| Crystal | Space group | Case | Theory | Remark | Result |
|---|---|---|---|---|---|
| BrNNi2 | P-4m2 | - | LDA | - | DOS near EF (about ±0.2 eV) 0.695 states/eV per atom |
| NbNiS4 | P-6m2 | - | GGA-PBE | - | DOS near EF (about ±0.2 eV) 0.537 states/eV per atom |
| MoW3 | R-3m | +2% biaxial strain in the (0001) plane, other dimensions held | r²SCAN | - | DOS near EF (about ±0.2 eV) 0.441 states/eV per atom; mean Fermi velocity ⟨vF⟩ 7.787 10⁵ m/s; E_strained − E_unstrained 26.64 meV atom⁻¹; average in-plane stress (tensile positive) 12.94 GPa |
| CoMn | P-6m2 | - | GGA-PBEsol | doubtful | DOS near EF (about ±0.2 eV) 1.299 states/eV per atom; mean Fermi velocity ⟨vF⟩ 3.211 10⁵ m/s |
| TaNb3C4 | C2/m | at 1.5 GPa | r²SCAN | - | DOS near EF (about ±0.2 eV) 0.346 states/eV per atom |
| NTeZr2 | Pmm2 | - | r²SCAN | - | DOS near EF (about ±0.2 eV) 0.534 states/eV per atom |
| Ti2HfCN2 | I4/mmm | -4.5% uniaxial strain along [001], other dimensions held | GGA-PBEsol | - | DOS near EF (about ±0.2 eV) 0.331 states/eV per atom; E_strained − E_unstrained 50.40 meV atom⁻¹; σ (uniaxial, tension positive) -37.92 GPa |
| N5Nb3Ru2 | R-3m | at 3 GPa | GGA-PBE | - | DOS near EF (about ±0.2 eV) 0.341 states/eV per atom |
| PbPdO2 | Imma | -0.75% uniaxial strain along [001] | GGA-PBEsol | doubtful | DOS near EF (about ±0.2 eV) 0.073 states/eV per atom |
| GeSn | P63mc | - | GGA-PBE | doubtful | DOS near EF (about ±0.2 eV) 0.033 states/eV per atom |
| S3W | Imma | -1% biaxial strain in the (010) plane | optB88-vdW | - | DOS near EF (about ±0.2 eV) 0.521 states/eV per atom |
| Ba2O6ReW | Fm-3m | - | SCAN | - | DOS near EF (about ±0.2 eV) 0.349 states/eV per atom |